Compound & Space group & Case & Theory & Partial charge on silicon from Bader analysis [e] & Si magnetic moment [μ_B] & Defect relaxation volume [Å3] & Minimum Si-N distance [angstrom] \\
\hline
Nb2N & P-31m & Si on Nb's site & r2SCAN & -0.04 & 0.0 & -1.1 & 1.95 \\